Computed values

Cu18 O15 Zn2 in #82 by r²SCAN+rVV10 -> ΔEf -0.73 eV/atom